When the nickel manganese fluoride NiMnF$_5$ [Immm] is calculated with r2SCAN+U, the largest atom-resolved magnetic moment is 3.27 Bohr magnetons, the μ_0M_s is 0.00 T and the E(lowest non-FM order) − E(FM) is -9.7 meV per magnetic atom.
We ran DFT-r2SCAN on the iron tungsten nitride FeWN$_2$ [P6$_3$/mmc] and found that its crystallographic density D$_x$ is 11.36 g cm⁻³, its energy relative to competing phases is 78 meV per atom, its atomisation energy per atom is 5.88 eV atom⁻¹ and its density of states at the Fermi energy is 0.22 per eV per atom.
When KZnP [P63/mmc] is calculated with derived from G0W0 with the Wannier-Mott model (from r2SCAN), the theoretical distance of the optical gap E$_{opt}$ from 3.1 eV is 1.25 eV.
When GeAs$_2$Te$_4$ [R-3m] is calculated with r2SCAN+rVV10, the mean atomic volume is 25.8 Å3/atom.
When the sodium thallium sulfide NaTlS$_2$ [Fdd2] is calculated with DFT-r2SCAN, the mean atomic volume is 24.2 Å3/atom.
We ran rev-vdW-DF2 on LaHCl [R-3m] and found that its formation enthalpy is -1.53 eV atom⁻¹.
We ran r2SCAN+rVV10 on potassium hexabromotitanate (K$_2$TiBr$_6$) [P2$_1$/c] and found that its mean atomic volume is 30.2 Å3/atom.
We ran DFT-HSE06 on the potassium thulium sulfide KTmS$_2$ [R-3m] (remark: 4f levels left out) and found that its theoretical energy gap is 3.34 eV.